Calculated properties

1. clean Mo(110) surface, surface Mo atom (bonded to H and 10 Mo; level with the adsorbate-free surface's top heavy atom; one of 4 alike) beside reacted SiH3(NEt2) (split into C4H11NSi (on Mo) and 2 × H (on Mo)), areal coverage of 0.89 per square nanometer: r2SCAN on r2SCAN+rVV10 geometries (remark: other products may be lower) Bader charge of Mo (ground state) 0.08 e, Bader charge of Mo (with the core hole, counting its charge) -0.36 e, range of the initial-state Mo 3d5/2 shifts over the like atoms (highest less lowest) 0.09 eV